DFT results

According to r²SCAN+U+rVV10, VSnCs2Br6 in Fm-3m has a formation energy from the elements of -1.4 eV atom⁻¹.